DFT results

With the Bethe-Salpeter equation (on r²SCAN's bands, from HSE06's gap), we obtain for SiHSeF (space group Pm) (gap: HSE06) an excitation energy of the lowest bright exciton (using the HSE06 band gap) of 3.67 eV.

With the Bethe-Salpeter equation (on r²SCAN's bands, from HSE06's gap), we obtain for tetragonal Cd1 Cl2 (space group P42/mnm, no. 136) (gap: HSE06) an excitation energy of the lowest bright exciton (using the HSE06 band gap) of 3.99 eV.